HgNaSbS<sub>4</sub> (space group I-4) by PBEsol => lowest optical phonon frequency at Γ (imaginary shown as negative) 33.13 cm^-1, mean electronic dielectric constant ε<sub>∞</sub> 5.241, direction-averaged n(0) 2.289, optical anisotropy Δn (n<sub>e</sub> − n<sub>o</sub>) 0.035
LaKO<sub>2</sub> (space group P6<sub>3</sub>/mmc) by optPBE-vdW => lowest optical phonon frequency at Γ (imaginary shown as negative) 36.59 cm^-1
Ni<sub>4</sub>Mo (space group I4/m), (001) in-plane biaxial strain of +1.5% by PBEsol => lowest optical phonon frequency at Γ (imaginary shown as negative) 201.1 cm^-1
LiCaRuGa3 (space group R3m), -0.75% biaxial strain in the (0001) plane by HSE06 => lowest optical phonon frequency at Γ (imaginary shown as negative) 113.9 cm^-1